{"formula": "Ta2TlNaO6", "sg": "No. 62", "xc": "r2SCANh", "E_f [eV per atom]": -2.64}
{"formula": "Pd3CoY4Sb4", "sg": "No. 215", "case": "(210) face", "xc": "r2SCAN+rVV10", "specific surface energy [J/m^2]": 1.43}
{"formula": "Ni5B3", "sg": "P-1", "xc": "r²SCAN", "E_f [eV per atom]": -0.28}
{"formula": "Ru5Co2", "sg": "No. 12", "xc": "r²SCAN", "mean atomic volume [A^3/atom]": 12.8}
{"formula": "TaCa2N3", "sg": "No. 36", "case": "ISPIN = 1", "xc": "r²SCAN", "mean atomic volume [A^3/atom]": 16.2}
{"formula": "VMgO2", "sg": "No. 141", "xc": "r²SCAN", "shear modulus [GPa]": 113, "Young's modulus [GPa]": 280}
{"formula": "Bi3RhZrIr3O14", "sg": "C2/m", "xc": "r²SCAN", "mean atomic volume [A^3/atom]": 12.1}
{"formula": "Ga5Mn2", "sg": "No. 127", "xc": "r²SCAN", "ρ [g/cm^3]": 7.32, "signed distance to the hull of all other phases (positive above) [meV atom⁻¹]": 18, "cohesive energy Ec [eV per atom]": 3.10, "density of states at the Fermi energy [per eV per atom]": 0.35}
{"formula": "V3BrF7", "sg": "No. 131", "xc": "r2SCAN+U", "energy by which the lowest altermagnetic ordering is favored over its best non-AM competitor [meV per magnetic atom]": -9.1}
{"formula": "Sr6BiFeB6O18", "sg": "No. 148", "xc": "r2SCAN+U", "remark": "the magnetic order is undecided", "magnetization M [μ_B/atom]": 0.16}
{"formula": "Fe4Co3Ni", "sg": "P4/mmm", "xc": "r²SCAN", "mean atomic volume [A^3/atom]": 11.4}
{"formula": "Sn2In2MgSb2", "sg": "No. 166", "xc": "r²SCAN", "magnetization M [μ_B/atom]": 0.00}
{"formula": "MnPdZn", "sg": "P4/mmm", "case": "(100) surface", "xc": "r²SCAN", "specific surface energy [J/m^2]": 1.31}
{"formula": "FeCo2RhPd2", "sg": "Amm2", "xc": "r²SCAN", "E_f [eV per atom]": -0.04}
{"formula": "Zr2Co2YLi3N6", "sg": "No. 8", "xc": "r²SCAN", "largest local moment [Bohr magnetons]": 2.11, "μ0M [T]": 0.00, "energy advantage of parallel spin alignment over the best alternative arrangement [meV per magnetic atom]": -65}
{"formula": "SnMnMg2O6", "sg": "No. 2", "xc": "r2SCAN+U+rVV10", "E_f [eV per atom]": -2.38}
{"formula": "Bi2Co2O5", "sg": "Pba2", "xc": "r2SCAN+U+rVV10", "largest local moment [Bohr magnetons]": 2.48, "μ0M [T]": 0.00, "energy advantage of parallel spin alignment over the best alternative arrangement [meV per magnetic atom]": -36}
{"formula": "Y3SbO6", "sg": "No. 199", "xc": "HSE", "calculated band gap Eg [eV]": 3.53}
{"formula": "K2ZnSi", "sg": "Cmcm", "xc": "r²SCAN", "ρ [g/cm^3]": 2.34, "signed distance to the hull of all other phases (positive above) [meV atom⁻¹]": 0, "cohesive energy Ec [eV per atom]": 2.06}
{"formula": "Al3Os4Fe", "sg": "No. 123", "xc": "r²SCAN", "incompressibility [GPa]": 261}
{"formula": "SnPbSe2", "sg": "No. 166", "case": "(01-18) face", "xc": "r2SCAN+rVV10", "specific surface energy [J/m^2]": 0.41}
{"formula": "TiVN2", "sg": "I41/amd", "case": "double counting: following, kelvin: 600", "xc": "PBEsol+DMFT at 600 K", "spectral weight on magnetic ions normalised to the total at the poorer edge of the DMFT energy gap, assigned 0 if there is no gap or a broad band sets it [%]": 0.00}
{"formula": "Bi4Te5", "sg": "No. 164", "xc": "r2SCAN+rVV10", "mean atomic volume [A^3/atom]": 35.1}
{"formula": "Ca2Sr3O5", "sg": "No. 12", "xc": "r²SCAN", "magnetization M [μ_B/atom]": 0.00}